Computed values

r2SCAN run on orthorhombic IrPd2O6 [Pnnm] finished: mean atomic volume = 10.6 A^3/atom
r2SCAN+rVV10 run on triclinic C16H10O10Zn2 [P-1] finished: shear modulus μ = 12.8 GPa, modulus of elasticity in tension = 33.2 GPa, lateral contraction ratio ν = 0.29, ρ_calc = 2.25 g cm⁻³, B = 21.5 GPa, universal elastic anisotropy (A_U) = 4.8
r2SCAN run on CuGe2P3 [Cc] finished: C11 = 185 GPa, C12 = 49.8 GPa, C13 = 39.5 GPa, C22 = 182 GPa, C23 = 39.9 GPa, C33 = 187 GPa
r2SCAN run on Co5ZnGa4 [P4/mmm] finished: logarithmic volume derivative of the magnetic moment = 4.07, B = 158 GPa
r2SCAN run on monoclinic Al2Eu3Ge4 [C2/m] finished: C46 = 0.3 GPa
r2SCAN run on monoclinic ordered Ag2In2.5Ga0.5 [C2/m] finished: main component V_zz of the EFG tensor at Ga = -7.89 ×10²¹ V/m², Ga quadrupolar asymmetry parameter η_Q = 0.24, magnitude of e²qQ/h at the Ga site = 32.6 MHz, Ga NQR frequency ν_NQR (highest line) = 16.5 MHz
r2SCAN run on PbRe2O8 [P31m] finished: effective hole mass parallel to the ab plane = 9.9 m₀, m*_h,∥c = 1.7 m₀
r2SCAN run on Sr2AgAu6Al [C2/m] finished: main component V_zz of the EFG tensor at Sr = 1.50 ×10²¹ V/m², Sr quadrupolar asymmetry parameter η_Q = 0.04, magnitude of e²qQ/h at the Sr site = 11.1 MHz, Sr NQR frequency ν_NQR (highest line) = 1.85 MHz, main component V_zz of the EFG tensor at Ag = -12.5 ×10²¹ V/m², Ag quadrupolar asymmetry parameter η_Q = 0.46